{"formula": "TiCu3Zn4", "sg": "P4/mmm", "case": "Fe substituting for Cu (site 3 of 3), 1 in 12", "xc": "DFT (PBEsol)", "density of electronic states g(E) within roughly 0.4 eV on either side of the Fermi level [states/eV per atom]": 0.565, "spin polarisation near the Fermi level [%]": -10.64, "total spin magnetic moment of the cell [μB]": 3.716, "largest on-site spin moment [μB]": 2.547}
{"formula": "MoNi7", "sg": "Fm-3m", "case": "Ta substituting for Mo, 1 in 4", "xc": "r2SCAN meta-GGA", "unit-cell parameter a [Å]": 7.089, "average distance from the dopant site to its 12 nearest neighbors [Å]": 2.524, "ΔV_atom/V_atom [%]": 0.469}